Simulation summary

Crystal, Space group, Case, Method, Work function φ [eV]
Tc8RhGe (technetium rhodium germanide), "Amm2, orthorhombic", (010) surface plane, r2SCAN, 4.66
Y2B5 (yttrium boride), "P21/c, monoclinic", (111) surface plane, r2SCAN, 2.72